DFT results

According to r2SCAN meta-GGA, a (1 1 $\bar{1}$)-oriented surface of ScKGe$_{2}$O$_{6}$ in C2/c, #15 has a surface energy γ of 0.8 J m⁻². According to Boltzmann equation in r2SCAN, the cadmium tungsten nitride CdWN$_{2}$ in P6$_{3}$/mmc, #194 (remark: without scattering by electrons; metallic, and in good metals electrons carry most of the heat; the lattice part leaves out scattering by electrons, so may be too high) has a ratio of largest to smallest principal lattice thermal conductivity at room temperature from the phonon Boltzmann equation at the r²SCAN level of 7.50, a minimum principal component of κ$_{ph}$(300 K) from the BTE at the r²SCAN level of 3.15 W/m·K, an orientation-averaged phonon thermal conductivity at room temperature from r²SCAN Boltzmann transport calculations of 16.78 W/m·K and a r2SCAN orientationally averaged lattice thermal conductivity κ$_{lat}$ for 50 nm grains at room temperature of 10.9 W/m·K. According to time-dependent r2SCAN, RuIr2Te6 in C2/m has an energy of the dominant peak in the electron energy-loss spectrum from time-dependent DFT of 20.1 eV. According to r2SCAN+rVV10, the silver beryllium tin selenide Ag$_{2}$BeSnSe$_{4}$ in I$\bar{4}$2m, #121 has a maximum directional lattice thermal conductivity at room temperature from the Boltzmann transport equation with r2SCAN of 1.07 W/m·K. At the strained cells' levels (r2SCAN, without spin-orbit coupling) level, Zn$_{2}$TeS in I$\bar{4}$2d, #122 (temperature: 300, bands: hse06, carriers: electrons, doping: 19) shows a deformation potential Ξ of the conduction band of 6.7 eV. At the r2SCAN+rVV10 level, the lead cadmium selenide Pb$_{3}$CdSe$_{4}$ in R$\bar{3}$m, #166 shows a G-modulus of 25 GPa and a Young's modulus of elasticity of 65 GPa. According to r2SCAN, for the best-conducting or the mean polarisation, the Y-Zr-Rh compound Y$_{4}$ZrRh$_{5}$ in P4/mmm, #123 (remark: above a zero of ε1 at 2.23 eV that is too damped to count) has a lowest plasmon excitation energy (polarization-averaged or polarized along the best-conducting direction) of 11.26 eV. At the DFT (PBEsol) level, Cr5Si in Cmmm shows a G-modulus of 144 GPa and a Young's modulus of elasticity of 367 GPa.